First-principles data

VLiNaKTe4 [#82] was studied in r2SCAN meta-GGA (remark: without LO-TO splitting), where its top optical phonon equals 308 cm-1.
ordered Cd0.6Zn0.4S0.2Te0.8 [#8] was studied in HSE06 hybrid DFT (remark: without LO-TO splitting), where its top optical phonon equals 280 cm-1.
CdLi2SiSe4 [#82] (uniaxially strained by -1.6% along [100]) was studied in PET-OMat-S (machine-learned potential) (remark: without LO-TO splitting), where its top optical phonon equals 399 cm-1.
Within MACE-MPA-0 (machine-learned potential), SnPb3O6 [#148] (remark: without LO-TO splitting) is found to have a top optical phonon of 616 cm-1.
Within GGA-PBEsol, NbTiC [#166] (remark: without LO-TO splitting) is found to have a top optical phonon of 671 cm-1.
Within r2SCAN meta-GGA, PtNb [#123] (remark: without LO-TO splitting) is found to have a top optical phonon of 190 cm-1.
titanium digermanide (TiGe2) [#139] (cell parameters taken from MoGe2) was studied in GGA-PBEsol (remark: without LO-TO splitting), where its top optical phonon equals 241 cm-1.
Ga2CaAs2O7 [#155] was studied in GGA-PBEsol (remark: without LO-TO splitting), where its top optical phonon equals 923 cm-1.
Zn2Ge [#225] was studied in WC (remark: without LO-TO splitting), where its top optical phonon equals 168 cm-1.
ScGeNO2 [Imma] was studied in MACE-MPA-0 (machine-learned potential) (remark: without LO-TO splitting), where its top optical phonon equals 707 cm-1.
Within GAM, AlWO4 [#12] (remark: without LO-TO splitting) is found to have a top optical phonon of 837 cm-1.
Within GGA-PBEsol, ordered Ni3Sb0.5As0.5 [#65] (remark: without LO-TO splitting) is found to have a top optical phonon of 284 cm-1.